Task: estimate the DFT (LDA) result for CuYOSe (P4/nmm, tetragonal).
Answer: total (electronic + ionic) dielectric constant 18

Task: estimate the DFT (PBEsol) result for MgBaPH (P3m1, trigonal).
Answer: total (electronic + ionic) dielectric constant 16